Computed values

1. CuCo2Nb3 [P-3m1, trigonal], [11-20] axis strained uniaxially by -2%: hybrid DFT (HSE06) density of states within about 0.2 eV of the Fermi level 0.573 states/eV per atom, energy relative to the unstrained cell 4.259 meV/atom, uniaxial stress, positive in tension -4.775 GPa
2. MoFeCoPb [F-43m], on the lattice of CrFeCoPb: r2SCAN-L density of states within about 0.2 eV of the Fermi level 0.736 states/eV per atom, mean Fermi velocity 2.070 10⁵ m/s, spin polarisation near the Fermi level 94.85 %, largest spin moment on one atom 1.302 μB
3. RhMgSi [P-62m, hexagonal]: BLYP density of states within about 0.2 eV of the Fermi level 0.399 states/eV per atom
4. Al4AgSi [R-3m, rhombohedral]: rMS-RPBEl density of states within about 0.2 eV of the Fermi level 0.287 states/eV per atom
5. Ni4PdW [F-43m, cubic]: hybrid DFT (HSE06) density of states within about 0.2 eV of the Fermi level 0.520 states/eV per atom
6. InPd2Sr [P63/mmc, hexagonal], uniaxial [11-20] strain of +1%, laterally clamped: DFT (r2SCAN) density of states within about 0.2 eV of the Fermi level 0.465 states/eV per atom, energy relative to the unstrained cell 0.701 meV/atom, uniaxial stress, positive in tension 1.084 GPa
7. Ga2Au3Sr [P6/mmm, hexagonal]: DFT (r2SCAN) density of states within about 0.2 eV of the Fermi level 0.425 states/eV per atom, Drude plasma energy (mean over directions) 5.817 eV, Drude plasma energy (in the basal plane) 4.627 eV, Drude plasma energy (along c) 7.660 eV, resistivity times mean free path, ρλ (mean over directions) 13.14 10⁻¹⁶ Ω m², resistivity times mean free path, ρλ (in the basal plane) 16.34 10⁻¹⁶ Ω m²
8. Ti2NbWN2 [P4mm]: LDA (VWN) density of states within about 0.2 eV of the Fermi level 0.905 states/eV per atom
9. LaAl2B2 [P-3m1], on the lattice of LaAl2C2: rMS-RPBEl density of states within about 0.2 eV of the Fermi level 0.401 states/eV per atom
10. CdSiN2 [I-4m2, tetragonal]: DFT (r2SCAN) density of states within about 0.2 eV of the Fermi level 0.086 states/eV per atom
11. Ge5Sn3 [P-4m2]: hybrid DFT (HSE06) density of states within about 0.2 eV of the Fermi level 0.019 states/eV per atom
12. W5Ru3 [P4/mmm]: DFT (r2SCAN) density of states within about 0.2 eV of the Fermi level 1.242 states/eV per atom
13. RuPtGa2 [P4/mmm]: hybrid DFT (HSE06) density of states within about 0.2 eV of the Fermi level 0.161 states/eV per atom, mean Fermi velocity 8.341 10⁵ m/s, shear modulus (Hill average) 80.00 GPa, Young's modulus (Hill average) 213.7 GPa, elastic constant C11 323.5 GPa, elastic constant C12 162.8 GPa
14. Ag2CuMg3 [P4/mmm, tetragonal]: DFT (r2SCAN) density of states within about 0.2 eV of the Fermi level 0.300 states/eV per atom, Drude plasma energy (mean over directions) 8.322 eV, Drude plasma energy (in the basal plane) 8.428 eV, Drude plasma energy (along c) 8.105 eV, resistivity times mean free path, ρλ (mean over directions) 9.284 10⁻¹⁶ Ω m², resistivity times mean free path, ρλ (in the basal plane) 8.958 10⁻¹⁶ Ω m²
15. OsOBr2 [Immm, orthorhombic]: r2SCAN+rVV10 density of states within about 0.2 eV of the Fermi level 0.220 states/eV per atom, mean Fermi velocity 8.156 10⁵ m/s
16. PdTiGe [P-62m, hexagonal]: DFT (LDA) density of states within about 0.2 eV of the Fermi level 0.574 states/eV per atom